Simulation summary

With rVV10, we obtain for Pd3Au2InSn2 [Pmm2] (remark: doubtful: it includes the strain energy of another functional's geometry) a formation energy of -0.20 eV per atom.
Calculations on MoRe [Pm$\bar{3}$m, #221] with PBE yield a formation energy of 0.10 eV per atom.
Calculations on Fe9Pt2Ni [P4/mmm] with r2SCAN (remark: doubtful: it includes the strain energy of another functional's geometry) yield a formation energy of -0.13 eV per atom.
Calculations on Ge$_2$Si$_3$ [Imm2, #44] with LDA yield a formation energy of 0.01 eV per atom.
With MACE-MPA-0 (machine-learned potential), we obtain for RhPtNi3Al10 [Pm] a formation energy of -0.52 eV per atom.
With PBE, we obtain for Mn3AlC [Pm-3m] (spins ferromagnetic) a formation energy of -0.24 eV per atom.
With PBE, we obtain for SiGe7 [Pmm2] a formation energy of 0.01 eV per atom.
Calculations on HfZrS4 [P2/m] with PBE+D3(BJ) yield a formation energy of -1.68 eV per atom.
Calculations on CdCr$_2$Te$_4$ [Fd$\bar{3}$m, #227] with r2SCAN (remark: doubtful: it includes the strain energy of another functional's geometry) yield a formation energy of -0.48 eV per atom.
With PBE, we obtain for cubic ZIS (remark: doubtful: it includes the strain energy of another functional's geometry) a formation energy of -0.64 eV per atom.
With LDA, we obtain for ZnTe (zinc telluride) [R3m, #160] a formation energy of -0.40 eV per atom. In experiments on ZnTe (F-43m), the formation enthalpy is -28.1 kcal/mol (298 K).
With PET-OMAD-S (machine-learned potential), we obtain for luzonite-type Ga3InP4 [P-43m] a formation energy of -0.33 eV per atom.
With PBE, we obtain for Hf$_3$TiN$_4$ [Pm$\bar{3}$m, #221] a formation energy of -1.74 eV per atom.
Calculations on CoIr3Ge2Si2 [P4mm] with PET-OMat-S (machine-learned potential) yield a formation energy of -0.24 eV per atom.
With rev-vdW-DF2, we obtain for CuBiNF [R3m, #160] a formation energy of -0.23 eV per atom.
Calculations on rock-salt nickel(II) oxide with rVV10 (remark: not the ground state) yield a formation energy of -0.70 eV per atom. In experiments on it, the formation enthalpy is -1.27 eV/atom (NaCl type, 298 K).
With SevenNet-0 (machine-learned potential), we obtain for Sr2HfRuO6 [P4/mcc] a formation energy of -2.59 eV per atom.
With LDA, we obtain for AlB$_3$N$_2$P$_2$ [Pmm2, #25] (remark: doubtful: it includes the strain energy of another functional's geometry) a formation energy of -0.04 eV per atom.
Calculations on Sb$_2$MnFeO$_6$ [R3, #146] with PBEsol (remark: not the ground state; doubtful) yield a formation energy of -1.36 eV per atom.
With PET-OMat-S (machine-learned potential), we obtain for TiSi$_3$C$_3$Sn [P3m1, #156] (remark: doubtful: it includes the strain energy of another functional's geometry) a formation energy of 0.02 eV per atom.
Calculations on La$_2$YTaO$_7$ [Cmmm, #65] with PBEsol yield a formation energy of -3.40 eV per atom.
Calculations on ScTaPt$_2$Ga$_2$ [Pmc2$_1$, #26] with r2SCAN+rVV10 (remark: doubtful: it includes the strain energy of another functional's geometry) yield a formation energy of -0.81 eV per atom.
With PET-OMat-S (machine-learned potential), we obtain for TaNbRu$_2$ [P4mm, #99] a formation energy of -0.25 eV per atom.
Calculations on AgCu$_2$Sn [F$\bar{4}$3m, #216] with PBEsol yield a formation energy of 0.11 eV per atom.